* Al$_2$Mg$_2$Sr (I4/mmm), at the lattice parameters of SrMg$_2$In$_2$: HSE06 hybrid DFT DOS near E$_F$ (about ±0.2 eV) 0.434 states/eV per atom
* AgAl4Si (P4/mmm): DFT (PBEsol) (remark: doubtful) DOS near E$_F$ (about ±0.2 eV) 0.360 states/eV per atom
* CsKAl2Pb2 (P4mm), on the lattice of CsKIn2Pb2: r2SCAN meta-GGA (remark: doubtful) DOS near E$_F$ (about ±0.2 eV) 0.318 states/eV per atom
* MoMn$_3$ (Immm): PBEsol+SOC DOS near E$_F$ (about ±0.2 eV) 1.306 states/eV per atom, maximum local spin moment 1.544 μ_B, maximum absolute local orbital moment 0.010 μ_B
* MoAs$_2$ (C2/m), +1.6% equibiaxial strain in (001): SCAN+rVV10 DOS near E$_F$ (about ±0.2 eV) 0.371 states/eV per atom
* AgPtIn$_2$ (P4/mmm): DFT (PBEsol) DOS near E$_F$ (about ±0.2 eV) 0.272 states/eV per atom, G$_{Hill}$ 17.29 GPa, aggregate Young's modulus Y (VRH) 49.45 GPa, second-order elastic constant C$_{11}$ 153.1 GPa, second-order elastic constant C$_{12}$ 86.10 GPa, second-order elastic constant C$_{13}$ 113.0 GPa
* Zn$_4$AgAu$_3$ (R$\bar{3}$m): PBEsol+D3(BJ) DOS near E$_F$ (about ±0.2 eV) 0.241 states/eV per atom
* AlGaCuHf (Pmmm): DFT-LDA DOS near E$_F$ (about ±0.2 eV) 0.326 states/eV per atom, average electron speed at the Fermi level 6.446 10⁵ m/s
* PdPtLu$_2$ (Fm$\bar{3}$m): DFT-LDA DOS near E$_F$ (about ±0.2 eV) 0.505 states/eV per atom
* fluorite-type CoSi$_2$ (Fm$\bar{3}$m): HSE06 hybrid DFT DOS near E$_F$ (about ±0.2 eV) 0.257 states/eV per atom, average electron speed at the Fermi level 9.863 10⁵ m/s
* Ba4CuZn (P4/mmm), on the lattice of Ba4AgZn: vdW-DF-cx DOS near E$_F$ (about ±0.2 eV) 1.132 states/eV per atom
* V$_4$C (I4$_1$/amd): SOGGA DOS near E$_F$ (about ±0.2 eV) 0.666 states/eV per atom
* Ag$_3$Fe$_3$O$_4$ (R$\bar{3}$m): DFT-LDA (remark: not the ground state) DOS near E$_F$ (about ±0.2 eV) 1.089 states/eV per atom, spin polarization P close to the Fermi level -82.70 %, maximum local spin moment 3.187 μ_B
* NiAu2In4 (R-3m): r2SCAN+rVV10 DOS near E$_F$ (about ±0.2 eV) 0.392 states/eV per atom
* ZrIrCoAl (F-43m): TPSS DOS near E$_F$ (about ±0.2 eV) 0.296 states/eV per atom, average electron speed at the Fermi level 4.248 10⁵ m/s, spin polarization P close to the Fermi level 99.75 %, maximum local spin moment 1.059 μ_B
* Pt$_5$ScP (P4/mmm): r2SCAN meta-GGA DOS near E$_F$ (about ±0.2 eV) 0.194 states/eV per atom